DFT results

CsAuZnSe₂ [Cmme, No. 67]
functional: r2SCAN meta-GGA
longest Cs–X distance (X = first-shell neighbor): 3.809 Å